First-principles data

Compound, Space group, System, Method, Remark, Result
HfO2 (hafnium oxide), "Pca21, orthorhombic", "substitutional Si impurity at the Hf site next to a substitutional Si impurity at the Hf site (SiHf–SiHf), charge -1, spin 1/2, about C1 symmetry, nucleus: O with 1 Si at 1.65 Å and 2 Hf at 2.19 to 2.21 Å, 1.65 Å from the atom with the most spin", r²SCAN on HSE06 geometries, this charge is never the stable one; the electron may be partly the host's own, e²qQ/h for ¹⁷O 3.12 MHz; local spin population from Voronoi analysis 0.071 electrons
gaseous YCl2(SMe), -, name: dichloro(methanethiolato)yttrium, G0W0@ωB97X-D3(BJ)//ωB97X-D3(BJ), not checked against measurements, "electron binding energy of occupied level 7, numbered downward from the highest with degenerate levels taken together 12.9 eV; electron binding energy of occupied level 8, numbered downward from the highest with degenerate levels taken together 15.4 eV; electron binding energy of occupied level 9, numbered downward from the highest with degenerate levels taken together 20.0 eV; electron binding energy of occupied level 10, numbered downward from the highest with degenerate levels taken together 24.0 eV; electron binding energy of occupied level 11, numbered downward from the highest with degenerate levels taken together 24.2 eV; electron binding energy of occupied level 12, numbered downward from the highest with degenerate levels taken together 33.7 eV"
SiMe3(NHSiMe3) adsorbed on bare bixbyite In2O3(111), -, "coverage 0.56 per nm², intact", RPBE-D3//r²SCAN+rVV10, "not checked against measurements; at best metastable, as a reacted form is lower in r2SCAN+rVV10", "electronic adsorption energy ΔE_ads, exothermic negative -1.04 eV"
AlN (aluminum nitride), -, "substitutional Zn impurity at the Al site next to a substitutional Zr impurity at the Al site (ZnAl–ZrAl), charge -1, spin 1/2, about Cs symmetry, nucleus: Zn with 4 N at 1.99 to 2.06 Å, part of the defect, 2.87 Å from the atom with the most spin", HSE06, the isotropic part lacks core polarization, principal component of A(⁶⁷Zn) with the smallest absolute value -0.22 MHz; principal component of A(⁶⁷Zn) with the second-largest absolute value -0.51 MHz; zinc-67 hyperfine interaction along the principal axis of strongest coupling -2.79 MHz